First-principles data

Q: What does LC-ωPBE + transition-state theory with a kT/h prefactor give for a Si dangling bond (backed by three Si) near the interface of SiO2 on Si(001) (model 3) (0.8 Å into the Si from interface 2, total charge 0, reaction: Si• + H2O → Si-OH + H) (remark: one path at one site in one model; the bonds that change differ from those named; the released atom ends up bonded, not free; the reactants have a lower arrangement; not checked against measurements)?
A: The log10 of the zero-point-energy-corrected forward reaction frequency in Hz (s⁻¹) at 125 °C is 4.1 and the log10 of the zero-point-energy-corrected forward reaction frequency in Hz (s⁻¹) at 400 °C is 8.0.

Task: estimate the HSE06 + transition-state theory with a kT/h prefactor result for threefold-coordinated Ge atom bonded to two Ge and one O, close to the GeO₂/Ge(001) interface (0.9 Å into the Ge from interface 1, total charge 0, reaction: Ge• + HF → Ge-F + H) (remark: one path at one site in one model; a route with other bond changes is lower; the path isn't fully converged; more than one step, with one saddle converged; not checked against measurements).
Answer: log10 of the zero-point-energy-corrected forward reaction frequency in Hz (s⁻¹) at 125 °C -6.9 and log10 of the zero-point-energy-corrected forward reaction frequency in Hz (s⁻¹) at 400 °C 1.4

Q: What does r2SCAN + transition-state theory with a kT/h prefactor give for the silicon dangling-bond defect with one germanium, one oxygen and one silicon neighbor close to the interface of SiO₂ on Si₀.₅Ge₀.₅(001) strained to the silicon lattice constant (0.7 Å into the Si0.5Ge0.5 from interface 2, total charge -1, reaction: Si-H → H in one of that atom's back bonds) (remark: one path at one site in one model; a carrier stays in the bands, so the reacting atoms have another charge; the same calculation in HSE06 missed its lab check)?
A: The log10 of the zero-point-energy-corrected forward reaction frequency in Hz (s⁻¹) at 125 °C is -9.6 and the log10 of the zero-point-energy-corrected forward reaction frequency in Hz (s⁻¹) at 400 °C is -0.2.

Q: What does HSE06 + transition-state theory with a kT/h prefactor give for a regular silicon–oxygen bond near the interface of SiO₂ on the polar faces of Al₀.₂₅Ga₀.₇₅N (1.4 Å into the amorphous SiO2 from interface 2, the N face, (000-1), of Al0.25Ga0.75N against SiO2, total charge 0, reaction: Si-O + H2 → Si-H + H-O) (remark: one path at one site in one model; the bonds that change differ from those named; the reactants have a lower arrangement; not checked against measurements)?
A: The log10 of the zero-point-energy-corrected forward reaction frequency in Hz (s⁻¹) at 125 °C is -24.7 and the log10 of the zero-point-energy-corrected forward reaction frequency in Hz (s⁻¹) at 400 °C is -9.1.

Task: estimate the r2SCAN + transition-state theory with a kT/h prefactor result for a near-interface N-Ga3 dangling bond for Al₂SiO₅ on GaN(0001) (1.0 Å into the GaN from interface 2, the N face, (000-1), of GaN against Al2SiO5, total charge 0, reaction: N-H + H′2 → N-H′ + HH′) (remark: one path at one site in one model; not checked against measurements).
Answer: log10 of the zero-point-energy-corrected forward reaction frequency in Hz (s⁻¹) at 125 °C -13.7, log10 of the zero-point-energy-corrected forward reaction frequency in Hz (s⁻¹) at 400 °C -2.6, log10 k_−1 (k_−1 in s⁻¹, reverse step, ZPE-corrected) at 125 °C -13.7 and log10 k_−1 (k_−1 in s⁻¹, reverse step, ZPE-corrected) at 400 °C -2.6

Task: estimate the HSE06 + transition-state theory with a kT/h prefactor result for a Ge_2Si≡Ge• centre near the interface of SiO₂ on relaxed Si₀.₂₅Ge₀.₇₅(001) (0.5 Å into the Si0.25Ge0.75 from interface 2, total charge 0, reaction: Ge• + NH3 → Ge-NH2 + H) (remark: one path at one site in one model; the bonds that change differ from those named; the released atom ends up bonded, not free; an end point may not be fully relaxed; the reactants have a lower arrangement; not checked against measurements).
Answer: log10 of the zero-point-energy-corrected forward reaction frequency in Hz (s⁻¹) at 125 °C 1.8 and log10 of the zero-point-energy-corrected forward reaction frequency in Hz (s⁻¹) at 400 °C 6.5

Task: estimate the HISS + transition-state theory with a kT/h prefactor result for a threefold-coordinated Ga atom with one dangling bond and three N neighbours, near the interface between Al₂O₃ and Al₀.₂₅Ga₀.₇₅N(0001) (0.9 Å into the Al0.25Ga0.75N from interface 1, the Ga face, (0001), of Al0.25Ga0.75N against Al2O3, total charge 0, reaction: among the atoms of Ga-F + H2O, a step that breaks Ga-F, O-Al, Al-F and O-H and forms O-H, Al-O and Al-F) (remark: one path at one site in one model; a more direct path may be much lower; the reactants have a lower arrangement; not checked against measurements).
Answer: log10 of the zero-point-energy-corrected forward reaction frequency in Hz (s⁻¹) at 125 °C 3.5 and log10 of the zero-point-energy-corrected forward reaction frequency in Hz (s⁻¹) at 400 °C 7.5

Q: What does HISS + transition-state theory with a kT/h prefactor give for a Si dangling bond (backed by three Si, a centre of the Pb family) near the interface of SiO₂ on Si₀.₇₅Ge₀.₂₅(110) coherently strained to Si (0.9 Å into the Si0.75Ge0.25 from interface 1, total charge 0, reaction: Si-H → bare Si + H on a nearby anion) (remark: one path at one site in one model; the same calculation in HSE06 missed its lab check)?
A: The log10 of the zero-point-energy-corrected forward reaction frequency in Hz (s⁻¹) at 125 °C is -16.0 and the log10 of the zero-point-energy-corrected forward reaction frequency in Hz (s⁻¹) at 400 °C is -4.0.

Task: estimate the RPBE + transition-state theory with a kT/h prefactor result for a threefold-coordinated Si atom with one dangling bond and three C neighbours, near the interface between SiO₂ and the polar (0001) and (000-1) faces of 4H-SiC (model no. 3) (0.6 Å into the 4H-SiC from interface 1, the Si face, (0001), of 4H-SiC against SiO2, total charge 0, reaction: Si• + NH3 → Si-NH2 + H) (remark: one path at one site in one model; the bonds that change differ from those named; the released atom ends up bonded, not free; not checked against measurements).
Answer: log10 of the zero-point-energy-corrected forward reaction frequency in Hz (s⁻¹) at 125 °C 6.3, log10 of the zero-point-energy-corrected forward reaction frequency in Hz (s⁻¹) at 400 °C 9.3, log10 k_−1 (k_−1 in s⁻¹, reverse step, ZPE-corrected) at 125 °C -3.8 and log10 k_−1 (k_−1 in s⁻¹, reverse step, ZPE-corrected) at 400 °C 3.2

Task: estimate the RPBE + transition-state theory with a kT/h prefactor result for a threefold-coordinated Ga atom with one dangling bond and three N neighbours, near the interface between HfO₂ and GaN(0001) (0.7 Å into the GaN from interface 1, the Ga face, (0001), of GaN against HfO2, total charge 0, reaction: Ga-H + H′2 → Ga-H′ + HH′) (remark: one path at one site in one model; not checked against measurements).
Answer: log10 of the zero-point-energy-corrected forward reaction frequency in Hz (s⁻¹) at 125 °C -5.3, log10 of the zero-point-energy-corrected forward reaction frequency in Hz (s⁻¹) at 400 °C 2.3, log10 k_−1 (k_−1 in s⁻¹, reverse step, ZPE-corrected) at 125 °C -5.3 and log10 k_−1 (k_−1 in s⁻¹, reverse step, ZPE-corrected) at 400 °C 2.3

Q: What does r2SCAN + transition-state theory with a kT/h prefactor give for a Ge dangling bond (backed by three Ge) near the interface of Al2O3 on Ge(001) (0.6 Å into the Ge from interface 2, the lower (001) face of Ge against Al2O3, total charge -1, reaction: Ge-H + H in a bond of the channel → bare Ge + H2) (remark: one path at one site in one model; the bonds that change differ from those named; not checked against measurements)?
A: The log10 of the zero-point-energy-corrected forward reaction frequency in Hz (s⁻¹) at 125 °C is 7.5 and the log10 of the zero-point-energy-corrected forward reaction frequency in Hz (s⁻¹) at 400 °C is 9.9.

Task: estimate the HISS + transition-state theory with a kT/h prefactor result for a missing oxygen atom near the interface of o-HfO₂(100) on a-SiO₂ (5.0 Å into the amorphous SiO2 from interface 1, total charge +1, reaction: Si-H-Si → Si-Si + H on a nearby anion) (remark: one path at one site in one model; not checked against measurements).
Answer: log10 of the zero-point-energy-corrected forward reaction frequency in Hz (s⁻¹) at 125 °C -7.2 and log10 of the zero-point-energy-corrected forward reaction frequency in Hz (s⁻¹) at 400 °C 1.2

Q: What does LC-ωPBE + transition-state theory with a kT/h prefactor give for an N dangling bond (backed by two Si) near the interface of Si3N4 on GaN(1-100) (3.1 Å into the amorphous Si3N4 from interface 1, total charge 0, reaction: N• + H2 → N-H + H) (remark: one path at one site in one model; not checked against measurements)?
A: The log10 of the zero-point-energy-corrected forward reaction frequency in Hz (s⁻¹) at 125 °C is 9.9, the log10 of the zero-point-energy-corrected forward reaction frequency in Hz (s⁻¹) at 400 °C is 11.4, the log10 k_−1 (k_−1 in s⁻¹, reverse step, ZPE-corrected) at 125 °C is 1.0 and the log10 k_−1 (k_−1 in s⁻¹, reverse step, ZPE-corrected) at 400 °C is 6.1.